{"compound": "InGaZnO4 in the amorphous phase", "system": "Zn atom (with a share of the trapped electrons; neighbours O at 1.99, 1.99 and 2.19 Å; nearest metal In at 2.55 Å; 1.61 Å from the defect) at an O vacancy holding one H (charge -1; as H on metal; the missing O was bonded to 3 In and 1 Zn; nearest metals Zn at 1.6 Å, In at 1.9 Å, In at 2.4 Å, In at 2.4 Å and Ga at 3.5 Å)", "method": "r2SCAN", "remark": "such values missed their lab check; a learned potential made the glass; metals trap two of the electrons, and in HSE06 such forms are almost never as stable as charge +1", "⁶⁷Zn NQCC (C_Q) [MHz]": 27.2, "ηQ": 0.38}